Calculated properties

Within rev-vdW-DF2, ScGe2SbTe5 (space group P3m1) is found to have an a of 4.215 angstrom, a c of 17.06 angstrom, a mass per unit volume of 6.010 g/cc, a mean distance to the closest neighbouring atom of 2.932 angstrom, a shortest Ge–neighbor distance in the first coordination shell of 2.907 angstrom and a distance from germanium to the furthest atom in its first coordination sphere of 3.098 angstrom. ordered AlSb0.25As0.5P0.25 (space group P-42m, No. 111) was studied in DFT-PBEsol, where its a equals 5.743 angstrom, its c equals 5.739 angstrom, its mass per unit volume equals 3.601 g/cc and its mean distance to the closest neighbouring atom equals 2.450 angstrom. Within DFT-r2SCAN, AgCu2In (space group F-43m, No. 216) (at 6 GPa) is found to have an a of 6.179 angstrom, a mass per unit volume of 9.847 g/cc, a mean distance to the closest neighbouring atom of 2.676 angstrom, a shortest Cu–neighbor distance in the first coordination shell of 2.676 angstrom, a distance from copper to the furthest atom in its first coordination sphere of 2.676 angstrom and a relative volume variation of -4.515 %. L12 Pt3Sn (space group Pm-3m, No. 221) was studied in DFT-PBE, where its a equals 4.060 angstrom, its mass per unit volume equals 17.47 g/cc and its mean distance to the closest neighbouring atom equals 2.871 angstrom. In experiments on it, a = 4.01 Å (L1_2, 298 K). NbMoCo6 (space group P-6m2, No. 187) was studied in DFT-PBE, where its a equals 5.139 angstrom, its c equals 4.123 angstrom, its mass per unit volume equals 9.555 g/cc and its mean distance to the closest neighbouring atom equals 2.496 angstrom. Within DFT-PBEsol, ordered Hf0.25Zr0.75O2 (space group I-42m, No. 121) is found to have an a of 5.063 angstrom, a c of 10.35 angstrom, a mass per unit volume of 7.263 g/cc, a mean distance to the closest neighbouring atom of 2.069 angstrom, a shortest Hf–neighbor distance in the first coordination shell of 2.064 angstrom and a distance from hafnium to the furthest atom in its first coordination sphere of 2.064 angstrom. Within DFT-PBEsol, ordered Na0.8Li0.2F (space group R-3m, No. 166) is found to have an a of 3.185 angstrom, a c of 39.27 angstrom, a mass per unit volume of 2.800 g/cc and a mean distance to the closest neighbouring atom of 2.244 angstrom. ordered Sn0.5Ge0.5 (space group I-4m2, No. 119) was studied in DFT-PBEsol, where its a equals 5.433 angstrom, its c equals 3.064 angstrom, its mass per unit volume equals 7.026 g/cc and its mean distance to the closest neighbouring atom equals 2.823 angstrom. Within DFT-PBEsol, Ni4AgCuSn2 (space group R-3m, No. 166) (+0.75% uniaxial strain along [0001]) is found to have an a of 4.223 angstrom, a c of 21.01 angstrom, a mass per unit volume of 9.884 g/cc, a mean distance to the closest neighbouring atom of 2.544 angstrom, a shortest Sn–neighbor distance in the first coordination shell of 2.551 angstrom and a distance from tin to the furthest atom in its first coordination sphere of 3.005 angstrom. ordered WGe0.2Si1.8 (space group Imm2, No. 44) (-3.6% uniaxial strain along [010]) was studied in DFT-PBEsol, where its a equals 3.250 angstrom, its b equals 15.52 angstrom, its c equals 7.905 angstrom, its mass per unit volume equals 10.37 g/cc, its mean distance to the closest neighbouring atom equals 2.588 angstrom and its shortest W–neighbor distance in the first coordination shell equals 2.571 angstrom. Within PBE+U, Ba2Eu3Ge7 (space group P-62m, No. 189) is found to have an a of 9.549 angstrom and a c of 4.327 angstrom. Al2O3 (space group R3m) (-1.2% uniaxial strain along [0001]) was studied in DFT-PBEsol, where its a equals 3.019 angstrom, its c equals 17.08 angstrom, its mass per unit volume equals 3.767 g/cc, its mean distance to the closest neighbouring atom equals 1.857 angstrom, its shortest Al–neighbor distance in the first coordination shell equals 1.743 angstrom and its distance from aluminum to the furthest atom in its first coordination sphere equals 1.987 angstrom. Experimentally, unstrained Al2O3 (α (corundum), R-3c) has a density of 3.96 g/cm³ (ceramic, 99.9% pure). RhFe (space group Cmmm, No. 65) was studied in DFT (LDA), where its a equals 2.713 angstrom, its b equals 4.354 angstrom, its c equals 4.217 angstrom, its mass per unit volume equals 10.59 g/cc and its mean distance to the closest neighbouring atom equals 2.507 angstrom. Within DFT-PBE, Ga6P5As (space group P3m1) (+2% biaxial strain in the (0001) plane) is found to have an a of 3.990 angstrom, a c of 19.21 angstrom, a mass per unit volume of 4.063 g/cc, a mean distance to the closest neighbouring atom of 2.408 angstrom, a shortest As–neighbor distance in the first coordination shell of 2.463 angstrom and a distance from arsenic to the furthest atom in its first coordination sphere of 2.492 angstrom. ordered BaTi0.5Zr0.5O3 (space group P4/mmm, No. 123) was studied in DFT-r2SCAN, where its a equals 5.781 angstrom, its c equals 4.125 angstrom, its mass per unit volume equals 6.142 g/cc, its mean distance to the closest neighbouring atom equals 2.185 angstrom, its shortest Ti–neighbor distance in the first coordination shell equals 1.977 angstrom and its distance from titanium to the furthest atom in its first coordination sphere equals 2.062 angstrom. A sheet of WMo3O12 (+1% uniaxial strain in its plane, at right angles to a shortest lattice vector) was studied in DFT-r2SCAN, where its a equals 3.751 angstrom, its b equals 7.523 angstrom, its mean distance to the closest neighbouring atom equals 1.797 angstrom, its out-of-plane distance between the outermost atoms equals 6.341 angstrom, its shortest O–neighbor distance in the first coordination shell equals 1.663 angstrom and its distance from oxygen to the furthest atom in its first coordination sphere equals 1.953 angstrom.